DFT results

With r²SCAN, we obtain for Pd-doped Σ13 (510)[001] symmetric tilt grain boundary in bcc Mo (energetically preferred site, 0.76 nm² of boundary area per solute atom) a shortest Pd-Mo distance from the solute of 2.88 Å, a Bader charge of the Pd solute of -0.71 e and a Voronoi volume of the Pd solute of 19.2 Å³.